formula & symmetry & system & method & remark & result \\
\hline
germanium & Fd-3m, no. 227 & cobalt on the germanium site at the undissociated screw dislocation, Burgers vector 1/2⟨110⟩, line along ⟨110⟩, core structure: glide set, reconstructed with a double period, one defect per 16.1 Å of line & dielectric-dependent r2SCAN hybrid on r2SCAN geometries & the same calculation in r2SCAN missed its lab check in Si; an electronic state is unsure & defect–dislocation binding energy (>0 attractive), Fermi level 48% up the band gap, core charge -1, bulk charge -2 0.76 eV \\
atomic H adsorbed on Co/Si-terminated CoSi(100) precovered with 1.3 iPr-amd per nm² & - & 1.56 nm² cell, iPr-amd: N,N'-diisopropylacetamidinate & RPBE//rev-vdW-DF2 & the same calculation in rev-vdW-DF2 missed its lab check on clean surfaces; the clean surface's cell may differ in width & change in E_ads with respect to the pristine surface (positive = less strongly bound) 0.04 eV \\
luzonite-type Ga3AlAs4 & - & Gd_Ga, alloy with ordered site occupancies & DD-RSH-CAM & - & dNN(Gd–As) at q = 0 2.75 angstrom; displacement of Gd from the lattice site in charge state 0 0.07 angstrom \\
gas-phase oxygen transfer Ir(EtCp)(CO) + N2O → IrO(EtCp)(CO) + N2 & - & - & ωB97M-V//ωB97X-D3(BJ) & - & Eckart transmission coefficient at 100 °C for the highest-energy transition state of the singlet path 1; Eckart transmission coefficient at 200 °C for the highest-energy transition state of the singlet path 1; Eckart transmission coefficient at 300 °C for the highest-energy transition state of the singlet path 1; Eckart transmission coefficient at 400 °C for the highest-energy transition state of the singlet path 1 \\
gallium(III) phosphide & - & H_i, overall spin moment 1 μB when the defect charge is 0, 0 μB when it is -1, metastable arrangement when it is -1 & DD-r2SCAN & one charge is never the lowest (negative U); such barriers missed their lab check, and real ones can be far lower & non-radiative electron-capture barrier by Marcus theory, starting from charge state 0 0.18 eV; Marcus-theory energy barrier to hole capture, initial charge -1 1.94 eV \\
MnCl2(10-14) & - & reaction Mn(CH3COO)* + Cl* + CH3COOH(g) → Mn(CH3COO)2* + HCl(g) at a top Mn atom (originally bonded to 5 Cl), 1.58 nm² cell & HSE06-D3(BJ)//r2SCAN+rVV10 & not checked against measurements & reaction energy of the ligand uptake step 0.26 eV \\
N vacancy with added 2 H near the interface of pseudomorphic Al0.25Ga0.75N on GaN(0001) & - & d = 1.6 Å into GaN, interface 1: Ga-polar GaN(0001)/Al0.25Ga0.75N & HISS & one site in one model; its depth differs with its charge; not checked against measurements & energy released on binding 2 free H atoms at constant charge +2 3.68 eV \\
4H-silicon carbide & P63mc, no. 186 & Mo_i, 4H polytype, charge +1, spin 1/2, about C3v symmetry, nucleus: C with 4 Si at 1.83 to 2.06 Å and 1 Mo at 2.19 Å, 2.19 Å from the atom with the most spin, mean of 3 alike & DD-PBE0 on HSE06 geometries & - & A_iso(¹³C) -0.08 MHz; axial component b of the carbon-13 hyperfine tensor (A∥ = a + 2b) 5.50 MHz; spin density integrated over the atom's Voronoi cell 0.063 electrons \\
amorphous In-Ga-Zn-O (In:Ga:Zn = 2:3:1) & - & O atom (bonded to 2 In and 1 Ga; 2.78 Å from the defect) at an O vacancy (charge 0; the missing O was bonded to 2 In, 1 Ga and 1 Zn; nearest metals In at 1.9 Å, Ga at 2.2 Å, Zn at 2.4 Å, In at 2.8 Å and Ga at 3.5 Å) & LAK on r2SCAN geometries & such values missed their lab check; a learned potential made the glass & oxygen-17 quadrupolar coupling C_Q 4.63 MHz \\
bare Co(0001) & - & band of the in-plane vibration of H bonded to three Co (2 modes per cell) at the reacting site after the step aniline → NHPh* + H* (aniline dissociates at a bond to H), 0.8 nm² cell & r2SCAN+rVV10 & such values missed their lab check in r2SCAN+rVV10; the product may have lower forms & minimum harmonic wavenumber among the band's modes 852 1/cm; upper end of the band's harmonic frequency range 870 1/cm \\
nickel monoaluminide & Pm-3m, no. 221 & scandium diffusion by exchange with a vacancy, Al-site substitutional–vacancy pair, vacancy also on the Al site & r2SCAN & this method missed its lab check; an upper bound & activation energy of diffusion at a fixed vacancy concentration 1.88 eV \\
Na2Si2O5 (amorphous) & - & one N2 molecule, at one cell's bottleneck, in a ring of 3 Na, 3 Si and 6 O atoms, centred 1.04 Å from the nearest atom of the undisturbed glass, closest contact N to Na 2.43 Å, at the transition state & r2SCAN+rVV10 & a learned potential made the glass; bonds of the glass change; a lower path may be missing & molecular Bader charge -0.10 e; molecular bond length d 1.115 angstrom; maximum displacement d_max of any glass atom 1.73 angstrom; glass deformation energy E_def 0.99 eV \\